the gas-phase reaction PH2(NMe2) → PH3 + MeN=CH2 | transition-state theory on CCSD(T)//PBE0-D3(BJ) (remark: not checked against measurements) | log10 of the high-pressure rate constant in s⁻¹ (200 °C): -21.2 | log10 of the high-pressure rate constant in s⁻¹ (300 °C): -15.2 | log10 of the high-pressure rate constant in s⁻¹ (400 °C): -10.9
clean Ag(111) single-crystal surface, ordered monolayer of the thiol C12H26S (R-SH → RS* + ½ H2, R = dodecyl), packing density 3.97 molecules/nm², 2 per supercell | rev-vdW-DF2 (remark: without the metal adatoms that real thiolates bind) | number of gauche bonds in the tails: 0 per cell | mean number of bonds to the surface: 2.5 per molecule | mean bond length from the molecule's S to the surface's Ag: 2.58 Å